Simulation summary

According to PBEsol, ScAlO3 (scandium aluminate) in Cm, no. 8 has an avg. distance from Sc to its 4 NNs of 2.061 angstrom.

At the PBE level, Al1 La4 Lu2 O12 Sc1 in Cm, no. 8 shows an avg. distance from Sc to its 4 NNs of 2.066 angstrom and an avg. distance from Al to its 4 NNs of 1.820 angstrom.

According to PBE, Hf1 Mg1 O12 Sc6 in C2, no. 5 has an avg. distance from Sc to its 4 NNs of 2.027 angstrom.